At the r²SCAN+rVV10 level, a-SiC0.695 (ρ = 2.348 g/cm³) (remark: a learned potential made the glass; this method failed its lab check; its conductivities tend to be low) shows an AF thermal conductivity at room temperature of 0.857 W/m-K and a Dth at room temperature of 0.481 mm²/s.
At the r²SCAN+rVV10 level, a-SiBC:H (25 at.% Si, 58 at.% B, 8 at.% C and 9 at.% H, ρ = 1.872 g/cm³) (remark: a learned potential made the glass; this method failed its lab check; its conductivities tend to be low) shows a thermal conductivity (Allen-Feldman, 100 K) of 0.314 W/m-K, a thermal conductivity (Allen-Feldman, 150 K) of 0.456 W/m-K, a thermal conductivity (Allen-Feldman, 200 K) of 0.554 W/m-K, a thermal conductivity (Allen-Feldman, 250 K) of 0.620 W/m-K, a thermal conductivity (Allen-Feldman, 400 K) of 0.724 W/m-K and a thermal conductivity (Allen-Feldman, 500 K) of 0.755 W/m-K.
According to r²SCAN+rVV10, a-SiO2 (remark: a learned potential made the glass) has a material density of 2.24 g/cm3.
According to r²SCAN+rVV10, amorphous Hf52Ba32Al16 oxide (remark: a learned potential made the glass) has an amorphous limit of thermal conductivity (Cahill–Pohl) at room temperature of 0.72 W/m-K, a Cahill–Pohl κ_min(T → ∞) of 0.78 W/m-K, a vL of 4.19 km/s and a shear wave speed of 2.23 km/s.